According to r²SCAN+rVV10, the zinc blende InAs (1 0 0) surface [F-43m, no. 216] has a surface formation energy of 0.87 J m⁻². In the lab, InAs (F-43m) shows a surface energy of 0.43 J/m² (single crystal, (110) face, indentation).
According to DFT-r2SCAN, the Cs2TiSnW2O8(AsO4)2 (11-22) surface [P3, no. 143] has a surface formation energy of 0.52 J m⁻².
At the r²SCAN+rVV10 level, the (301) surface of BiSbS3 [Pnma] shows a surface formation energy of 0.34 J m⁻².
At the DFT-r2SCAN level, the TaCuSi (0 0 1) surface [P4/nmm, no. 129] shows a surface formation energy of 2.14 J m⁻².
At the DFT-r2SCAN level, the ordered Ge0.125Si0.875C (0001) surface [P6_3mc, no. 186] (remark: may be polar) shows a surface formation energy of 3.85 J m⁻².
According to r²SCAN+rVV10, the Cu2In2Te3S (2 0 -1) surface [C2, no. 5] has a surface formation energy of 0.53 J m⁻².
At the DFT-r2SCAN level, the (100) surface of Be2Si9S20 [P-42m] shows a surface formation energy of 0.14 J m⁻².
According to DFT-r2SCAN, the Mg6Pt5H7 (0 0 1) surface [C2/m, no. 12] has a surface formation energy of 0.77 J m⁻².